Crystal	Symmetry	Case	Functional	Remark	Result	experiment
NbMoC2	Pmm2	+1% biaxial strain in the (001) plane, other dimensions held	PBEsol+SOC	-	density of states within about 0.2 eV of the Fermi energy 0.652 states/eV per atom; mean magnitude of the group velocity on the Fermi surface 3.511 10⁵ m/s	-
ZrVSi2	Pmmm	-	optB88-vdW	-	density of states within about 0.2 eV of the Fermi energy 0.733 states/eV per atom; mean magnitude of the group velocity on the Fermi surface 3.782 10⁵ m/s	-
FeNi	R-3m	-	DFT-PBE	-	density of states within about 0.2 eV of the Fermi energy 0.914 states/eV per atom; mean magnitude of the group velocity on the Fermi surface 3.436 10⁵ m/s; spin polarization around the Fermi energy -61.29 %; maximum local spin moment 2.563 Bohr magnetons	Fe0.5Ni0.5 (alloy, Fm-3m): ordered moment 2.54 μB (single crystal, for Fe, 300 K, disordered, neutron scattering)
Ti4C3N	R-3m	-	DFT-PBEsol	-	density of states within about 0.2 eV of the Fermi energy 0.207 states/eV per atom	-
CdIn2GeO6	P-6m2	-	DFT-PBE	-	density of states within about 0.2 eV of the Fermi energy 0.081 states/eV per atom	-
Ba2RuTaO6	Fm-3m	-	TPSS	-	density of states within about 0.2 eV of the Fermi energy 0.315 states/eV per atom	-
TaTi2VSi4	Pmm2	-	LAK	doubtful: the k-mesh, or the interpolation on it, may be too coarse	density of states within about 0.2 eV of the Fermi energy 0.492 states/eV per atom	-
half-Heusler MgCuSb	F-43m	-0.75% equibiaxial strain in (001)	DFT-PBE	-	density of states within about 0.2 eV of the Fermi energy 0.150 states/eV per atom; mean magnitude of the group velocity on the Fermi surface 6.550 10⁵ m/s; energy difference ΔE with respect to the unstrained lattice 0.915 meV atom⁻¹; average in-plane stress (σxx + σyy)/2 (tensile > 0) -0.826 GPa	-
MoCSi	I4mm	+3% equibiaxial strain in (001)	DFT (r2SCAN)	-	density of states within about 0.2 eV of the Fermi energy 0.671 states/eV per atom; mean magnitude of the group velocity on the Fermi surface 4.181 10⁵ m/s	-
Si5C3	Cm	-	DFT-PBE	-	density of states within about 0.2 eV of the Fermi energy 0.111 states/eV per atom	-
NbW2Si6	Fmmm	+2% uniaxial strain along [001], other dimensions held	DFT-PBE	-	density of states within about 0.2 eV of the Fermi energy 0.270 states/eV per atom	-
KInOSe	Pmm2	-	DFT-PBEsol	-	density of states within about 0.2 eV of the Fermi energy 0.145 states/eV per atom	-
CoNiCu	Imm2	-1.5% equibiaxial strain in (100)	DFT-PBE	-	density of states within about 0.2 eV of the Fermi energy 1.138 states/eV per atom; mean magnitude of the group velocity on the Fermi surface 2.398 10⁵ m/s; spin polarization around the Fermi energy -73.09 %; maximum local spin moment 1.651 Bohr magnetons	-
La2CrVO6	R-3	-	PBEsol+U	not the ground state	density of states within about 0.2 eV of the Fermi energy 0.472 states/eV per atom; spin polarization around the Fermi energy 100 %; maximum local spin moment 2.875 Bohr magnetons	-
Fe3Co	P4/mmm	-	DFT-PBE	-	density of states within about 0.2 eV of the Fermi energy 0.508 states/eV per atom; mean magnitude of the group velocity on the Fermi surface 4.167 10⁵ m/s; spin polarization around the Fermi energy -15.90 %; maximum local spin moment 2.665 Bohr magnetons	-
ZrTaNb2N4	Pmm2	(001) in-plane biaxial strain of -3%, no out-of-plane cell relaxation	DFT-PBE	-	density of states within about 0.2 eV of the Fermi energy 0.313 states/eV per atom	-